Computed values

Ru4AuAl5(110) slab (#123), 8.6 Å thick / MS-B86bl (remark: doubtful: it includes the strain energy of another functional's geometry) / E_surf 2.10 J/m²
BeCN2 (I-42d), (110) surface, 8.1 Å film / PBEsol / E_surf 0.31 J/m²